With PET-OMat-S (machine-learned potential), we obtain for rhombohedral CoNiSi4 (11-20) in R-3m (5.7 Å thick film) an E_surf of 1.52 J/m². Calculations on the (0001) surface of hexagonal Na3Sb in P63/mmc (4.8 Å film) with r2SCAN yield an E_surf of 0.31 J/m². Calculations on orthorhombic Ga3NAs2 (100) in Imm2 (3.8 Å thick film) with PET-MAD-S 1.6 (machine-learned potential) yield an E_surf of 0.45 J/m². With PBE, we obtain for baddeleyite-type HfO2 (010) (10.3 Å thick film) (remark: doubtful: it includes the strain energy of another functional's geometry) an E_surf of 2.57 J/m². With PBEsol, we obtain for the (010) surface of Al6As2PSb3 in Cm (6.2 Å film) an E_surf of 0.70 J/m². With r2SCAN, we obtain for the (100) surface of InGaSb2 in Pmn21 (6.7 Å film) an E_surf of 0.50 J/m². When Ti (P63/mmc) is measured, the mean surface energy is 1.7 J/m². Calculations on the (0001) surface of α-Ti in P63/mmc (6.9 Å film) with PBEsol yield an E_surf of 2.21 J/m². With MACE-MPA-0 (machine-learned potential), we obtain for orthorhombic VW2 (001) in Fmmm (6.5 Å thick film) an E_surf of 3.30 J/m². With PBE, we obtain for wurtzite ZnS (11-20) in P63mc (5.8 Å thick film) an E_surf of 0.41 J/m². With r2SCAN, we obtain for the (001) surface of LaTiGe2 in Cmcm (6.2 Å film) (remark: doubtful: it includes the strain energy of another functional's geometry) an E_surf of 1.39 J/m². Calculations on tetragonal Al2MnCu (110) in P4/mmm (4.0 Å thick film) with LDA (remark: doubtful: it includes the strain energy of another functional's geometry) yield an E_surf of 1.78 J/m². With SevenNet-0 (machine-learned potential), we obtain for MnP-type PdSi (100) (5.5 Å thick film) an E_surf of 1.00 J/m². Calculations on the (111) surface of Al2Ti in Fm-3m (10.7 Å film) with vdW-DF-cx (remark: doubtful: it includes the strain energy of another functional's geometry) yield an E_surf of 0.97 J/m². Calculations on orthorhombic NbW (100) in Cmmm (4.8 Å thick film) with PBEsol yield an E_surf of 3.54 J/m². With PBEsol, we obtain for tetragonal NbGeSb (100) in P4/nmm (5.5 Å thick film) an E_surf of 1.72 J/m². With PET-OMat-S (machine-learned potential), we obtain for orthorhombic Fe2Co (001) in Fmmm (18.1 Å thick film) an E_surf of 2.53 J/m².